Calculated properties

Within DFT (PBEsol), a 2D form of Hf3SSe4Te3Zr (remark: doubtful: the cell and its end members may not have kept one structure) is found to have an E_mix (reference: Hf4Se4Te3S and Zr4Se4Te3S sheets of the same type) of -2.246 meV atom⁻¹.